Al2 La1 O6 Y1 (P4/mmm, no. 123)
functional: PBE
computed band gap: 3.17 eV

Al1 As4 Ga4 P1(010) surface (Cm, no. 8), 6.0 Å film
functional: HSE06@PBE
computed band gap: 0.86 eV

scandium sesquioxide, (0001) slab, about 7 Å thick, with S for the outermost O
functional: PBE
computed band gap: 0.00 eV

TaCrN2 (P3m1)
functional: SCAN
computed band gap: 0.00 eV